Computed values

Compound  Symmetry  Case  Theory  Remark  Result
TaN  P-6m2  dissolved La, rich limits set by the pure elements or spontaneous vacancies, ignoring other compounds  RPBE on r2SCAN geometries  the same calculation in r2SCAN missed its lab check; a structure wasn't relaxed in its final electronic state; may not be converged with the cell's size; this route is in doubt  Ta-rich equilibrium activation enthalpy of diffusion via V_Ta, with its most stable site as the zero of energy 5.27 eV; Q (V_Ta mechanism, equilibrium, N-rich, from the most stable site) 3.38 eV
Ta<sub>2</sub>C  P-3m1  dissolved Hf, rich limits set by the pure elements or spontaneous vacancies, ignoring other compounds  PBEsol on r2SCAN geometries  the same calculation in r2SCAN missed its lab check  Ta-rich equilibrium activation enthalpy of diffusion via V_Ta, with its most stable site as the zero of energy 8.89 eV; Q (V_Ta mechanism, equilibrium, C-rich, from the most stable site) 7.89 eV